DFT results

At the ωB97M-V/SMD//B3LYP-D4 with no outer waters level, [Hf(C2H2O3)(OH)4]²⁻ dissolved in water (distorted octahedral, singlet, ligand bound by 1 alcohol O and 1 carboxyl O; ligand, in any protonation state: glycolate) shows a WBI for Hf–O (ligand alcohol donor) of 0.65, a Hf-O(carboxyl) bond order (Wiberg) of 0.37, a lowest Hf–hydroxide bond order (Wiberg) of 0.66 and a largest Wiberg index between hafnium and any coordinated OH⁻ of 0.71.